According to PET-OMAD-S (machine-learned potential), a sheet of ZrSnTe4 (+2.4% uniaxial strain along a shortest lattice vector) has a strain energy E_s of 2.495 meV/atom and a 2D uniaxial stress σ (positive in tension) of 0.680 N/m.